Computed values

Within DFT-r2SCAN, an O atom (bonded to 2 In, 1 Ga and 1 Zn; 2.72 Å from the defect) at an O vacancy (charge +2; the missing O was bonded to 1 In and 3 Zn; nearest metals Zn at 2.2 Å, In at 2.2 Å, Zn at 2.4 Å, Zn at 2.5 Å and Zn at 3.3 Å) in amorphous InGaZnO4 (remark: not checked against measurements; a learned potential made the glass; without the cell's charged background, about 0.2 eV higher per unit of positive charge; with the core hole its sign may differ) is found to have an initial-state O 1s binding energy relative to the average for oxygen in the defect-free film of 0.77 eV and an initial-state O 1s core-level binding energy shift relative to the same atom in the defect-free structure of 0.70 eV.